According to r²SCAN, Sc₂MnAg [P4/mmm] has a net spin moment of 0.5 μB/atom.
According to LDA, CrWO₃ [R-3c] has a net spin moment of 0.8 μB/atom.
According to PBEsol+SOC, MgV₂O₅ [Cmcm] ([001] axis strained uniaxially by +2.4%) has a net spin moment of 0.2 μB/atom.
At the r²SCAN level, Ce2Pt4ZnAl3 [P-4m2] (on the lattice of Ce2Pt4ZnSn3) shows a net spin moment of 0.3 μB/atom.